Simulation summary

According to r²SCAN, TiSi2-type titanium digermanide has a DOS near EF (about ±0.2 eV) of 0.335 states/eV per atom.
At the HISS level, the (10-10) surface of IrCo (P-3m1) (6.9 Å film) shows a DOS near EF (about ±0.2 eV) of 0.394 states/eV per atom, a spin polarisation near the Fermi level of 4.74 % and a highest spin magnetic moment among all atomic sites of 2.306 Bohr magnetons.
According to HSE06, a (001) surface slab of TiMoAl4 (about 12 Å thick ({001} on the underlying tetragonal axes), with Nb for the outermost Ti) has a DOS near EF (about ±0.2 eV) of 0.427 states/eV per atom.
According to r²SCAN, Pd2CuSn4(10-11) surface (No. 166) (3.7 Å film) (remark: doubtful) has a DOS near EF (about ±0.2 eV) of 0.678 states/eV per atom.
According to r2SCAN+SOC, Nb2WMo8(100) surface (No. 12) (7.8 Å film) has a DOS near EF (about ±0.2 eV) of 0.896 states/eV per atom.
According to HSE12s, RhZn2Ga(0001) surface (No. 194) (7.9 Å film) (remark: doubtful) has a DOS near EF (about ±0.2 eV) of 0.382 states/eV per atom.
At the optB88-vdW level, Hf6GaP2 (No. 189) shows a DOS near EF (about ±0.2 eV) of 0.269 states/eV per atom.
At the HSEsol level, Hf6ZrTi2(11-20) surface (No. 191) (9.7 Å film) shows a DOS near EF (about ±0.2 eV) of 0.929 states/eV per atom.
At the HSE06 level, BaZnAlSi2 (No. 119) shows a DOS near EF (about ±0.2 eV) of 0.333 states/eV per atom.
At the PBEsol level, L21 ScCu2Ga(110) surface (6.5 Å film) shows a DOS near EF (about ±0.2 eV) of 0.553 states/eV per atom.
At the GAM level, the (10-10) surface of Mg3Rh2NiIn3 (P-62m) (13.1 Å film) (remark: doubtful) shows a DOS near EF (about ±0.2 eV) of 0.506 states/eV per atom.
At the r²SCAN level, Nb4GaSb2(101) surface (No. 140) (4.5 Å film) shows a DOS near EF (about ±0.2 eV) of 0.490 states/eV per atom.
At the HSEsol level, ordered Hf1.5Zr0.5BiP(11-20) surface (No. 156) (9.5 Å film) shows a DOS near EF (about ±0.2 eV) of 0.335 states/eV per atom.
At the GAM level, ZrPd2Si2(010) surface (No. 36) (5.6 Å film) shows a DOS near EF (about ±0.2 eV) of 0.500 states/eV per atom.
According to r²SCAN, TiPtSi2(100) surface (No. 31) (6.0 Å film) has a DOS near EF (about ±0.2 eV) of 0.569 states/eV per atom.
At the LDA level, RuRhTe4(001) surface (No. 14) (12.8 Å film) shows a DOS near EF (about ±0.2 eV) of 0.476 states/eV per atom.
According to PBEsol, the (110) surface of Ge2C (I41/amd) (3.7 Å film) has a DOS near EF (about ±0.2 eV) of 0.602 states/eV per atom.
According to r²SCAN, the (010) surface of Ti3Ru (Immm) (13.3 Å film) has a DOS near EF (about ±0.2 eV) of 1.129 states/eV per atom.
According to HISS, Ta5Fe (No. 123) has a DOS near EF (about ±0.2 eV) of 0.680 states/eV per atom, a spin polarisation near the Fermi level of 6.64 % and a highest spin magnetic moment among all atomic sites of 2.358 Bohr magnetons.
At the HSE06 level, Zr2B (No. 160) shows a DOS near EF (about ±0.2 eV) of 0.446 states/eV per atom.
At the HSEsol level, the (100) surface of ThIrSi3 (I4mm) (6.4 Å film) shows a DOS near EF (about ±0.2 eV) of 0.433 states/eV per atom.
According to PBEsol, the (110) surface of MnP-type WP (Pnma) (5.6 Å film) has a DOS near EF (about ±0.2 eV) of 0.566 states/eV per atom.
According to PBEsol, BaRhPd2Ga4(11-20) surface (No. 166) (6.4 Å film) has a DOS near EF (about ±0.2 eV) of 0.558 states/eV per atom.
At the PBEsol level, Pt5PdGe2Si (No. 38) (remark: doubtful: the k-mesh, or the interpolation on it, may be too coarse) shows a DOS near EF (about ±0.2 eV) of 0.247 states/eV per atom.
At the PBEsol level, a (001) surface slab of Sc2Zr2N3 (about 11 Å thick (on the ordered crystal's own axes)) shows a DOS near EF (about ±0.2 eV) of 0.590 states/eV per atom.
At the HISS level, a (11-20) surface slab of MgYPt4Al2 (about 9 Å thick (on the ordered crystal's own axes), with Cd for the outermost Mg) shows a DOS near EF (about ±0.2 eV) of 0.335 states/eV per atom.
At the r²SCAN level, the (010) surface of PdGa3Sn (P21/m) (3.9 Å film) shows a DOS near EF (about ±0.2 eV) of 0.333 states/eV per atom.
At the PBEsol level, a (100) surface slab of BaZn2Sb2 (about 13 Å thick (on the ordered crystal's own axes), with Cd for the outermost Zn) shows a DOS near EF (about ±0.2 eV) of 0.446 states/eV per atom.
At the HISS level, the (110) surface of Pt3Ni7 (Pmm2) (6.3 Å film) (remark: doubtful: the cells may be in different spin or electronic states, so their differences needn't come from the stated change) shows a DOS near EF (about ±0.2 eV) of 0.227 states/eV per atom, a spin polarisation near the Fermi level of 2.06 % and a highest spin magnetic moment among all atomic sites of 1.506 Bohr magnetons.
At the vdW-DF3-opt1 level, Ag2In3Bi (Fmm2) shows a DOS near EF (about ±0.2 eV) of 0.439 states/eV per atom.
At the HSE06 level, a (110) film of CuAl5 (about 9 Å thick ({111} on the underlying cubic axes), with In for the outermost Al) (remark: doubtful) shows a DOS near EF (about ±0.2 eV) of 0.312 states/eV per atom.
At the HLE17 level, CrNi4 (No. 87) shows a DOS near EF (about ±0.2 eV) of 1.222 states/eV per atom.